When AlTaO4 (space group Cm) (Cm ordered phase, 50% dissimilar pairs) is calculated with r2SCAN, the ΔE relative to the Cmc21 configuration is -33.09 meV atom⁻¹.